Computed values

underdense amorphous InGaZnO4 of density 5.24 g/cm³, Ga atom (bonded to 4 O at 1.80 to 1.90 Å), quenched structure 3, no defects by r2SCAN with semicore states (remark: such values missed their lab check; a learned potential made the glass) -> quadrupole coupling C_Q of ⁷¹Ga 21.0 MHz